Computed values

NiLaGeN (100) surface (P4/nmm, #129), 3.8 Å film by hybrid DFT (HSE06) => electronic density of states near the Fermi level (within about 0.2 eV) 0.119 states/eV per atom
Ca4Sr4Ba (I4/mmm, #139), N_i (q = 0), 27-atom cell by hybrid DFT (HSE06) => electronic density of states near the Fermi level (within about 0.4 eV) 0.896 states/eV per atom
beta-zinc molybdate (001) surface, 9.7 Å film by DFT-PBEsol => conduction band minimum below the vacuum level 5.04 eV
K2RbH2F (I4/mmm, #139), V_F (q = 0), 30-atom cell, from the pure elements by DFT (LDA) (remark: doubtful: it includes the strain energy of another functional's geometry) => E_f 6.80 eV
Li2Al2SeTe3 (C2) by DD-PBE0 => computed energy gap 3.27 eV
Zn3Ni2Sr (P6/mmm, #191), Pd_Ni, 1 in 12 by DFT (r2SCAN) => lattice parameter a 5.430 Å, unit cell dimension c 3.889 Å, ⟨d_NN⟩ (dopant site, 6-fold coordination) 2.566 Å, volume change per atom 1.092 %
Sr3BaSb2O (I4mm, #107) by DFT (r2SCAN) => mean atomic volume 32.1 Å³/atom
hexagonal barium titanate, Bi_Ti (site 1 of 2), 1 in 6 by rev-vdW-DF2 => net spin magnetisation per cell 0.938 μB, max. atomic spin moment m_s 0.161 μB
CaI2 (R-3m), S substituting for I, 1 in 24 by B1WC (remark: doubtful: differences from other cells or methods may come from unequal k-meshes, smearings or other settings) => max. atomic spin moment m_s 0.465 μB
MgPt2Zn2Ga2 (R-3m), (11-20) surface, 10.8 Å film by BEEF-vdW => work function Φ 4.68 eV
Bi4Pt3NiTi3 (Cm, #8) by DFT-PBEsol (remark: doubtful: the gap is so narrow that the bands may be inverted) => directionally averaged hole effective mass (harmonic mean) 0.611 m_0
Ti3HfMg2O10 (Cm, #8) by SevenNet-0 (machine-learned potential) => VRH shear modulus G 61.55 GPa, Hill Young's modulus E_H 162.7 GPa, maximum zone-centre vibrational frequency of the computational cell 733.0 cm-1, E_mix (ref. MgTi2O5 and MgHf2O5, both Cmcm) 12.40 meV per atom, Poisson's ratio (Voigt–Reuss–Hill average) 0.322, longitudinal sound speed in the polycrystalline material 7.188 km s⁻¹